Simulation summary

compound & case & theory & remark & result \\
\hline
bare Ru(0001) & reaction HfCp(NMe2)3 → Hf(C5H5)(NMe2)2* + NMe2* (HfCp(NMe2)3 = (cyclopentadienyl)tris(dimethylamido)hafnium) at a full inhibitor layer of CF3COOH (bound by CF3COOH → C2O2F3* + ½ H2; 6.3 per nm²), less one molecule per cell,, 1.57 nm² cell, gas at 10 Pa & transition-state theory on rev-vdW-DF2//r²SCAN+rVV10 & not checked against measurements; an unconfirmed saddle; the adsorbed precursor is ionized, so this holds only at about one per cell; the inhibitors move aside, over an unknown barrier; with estimated vibrations & log10 of the rate constant of the reaction from the adsorbed state in s⁻¹ (250 °C) -10.7 \\
a-SiO2 with a surface OH coverage of 4.1 per nm² & reaction O-H* + MoOF4 → O-MoOF3* + HF at a full inhibitor layer of (dimethylamino)trimethylsilane (bound by SiMe3(NMe2) + H* → SiC3H9* + C2H7N; 2.8 per nm²), 10 Pa gas pressure, 1.45 nm² cell & transition-state theory on optB88-vdW//r²SCAN+rVV10 & not checked against measurements; an unconfirmed saddle; one patch of a glass that a learned potential made; the slab has a lower form; with estimated vibrations & log10 of the rate constant of the reaction from the adsorbed state in s⁻¹ (400 °C) 0.3 \\
a-TiO2 with a surface OH coverage of 4.1 per nm² & reaction O-[C5H13O2Si]* + Hf(NMe2)4 → O-Hf(NMe2)3* + [C5H13O2Si]NMe2 (Hf(NMe2)4 = tetrakis(dimethylamido)hafnium) at a full inhibitor layer of trimethoxy(propyl)silane (bound by Si(nPr)(OMe)3 + H* → SiC5H13O2* + CH4O; 2.0 per nm²), 10 Pa gas pressure, 1.46 nm² cell & transition-state theory on rev-vdW-DF2//r²SCAN+rVV10 & not checked against measurements; from a constrained structure, not a true saddle; one patch of a glass that a learned potential made; with estimated vibrations & log10 of the rate constant of the reaction from the adsorbed state in s⁻¹ (250 °C) -0.7 \\
clean copper (111) surface & reaction Mo(NtBu)2(NMe2)2 → Mo(NtBu)(NMe2)2* + NtBu* (Mo(NtBu)2(NMe2)2 = bis(tert-butylimido)bis(dimethylamido)molybdenum), 10 Pa gas pressure, 1.48 nm² cell & transition-state theory on optB88-vdW//r²SCAN+rVV10 & r2SCAN+rVV10 missed its lab check on sticking probabilities; with estimated vibrations & log10 of the rate constant of the reaction from the adsorbed state in s⁻¹ (250 °C) 2.9 \\